Simulation summary

According to DD-PBE0 on HSE06 geometries, Al at a substitutional site next to Au at a substitutional site in Si (charge 0, spin 1, about C3v symmetry, nucleus: Si with 4 Si at 2.34 to 2.36 Å, 3.91 Å from the atom with the most spin, mean of 6 alike) (remark: the ground state is unsure) has a net spin on the atom (in its Voronoi cell) of 0.036 electrons.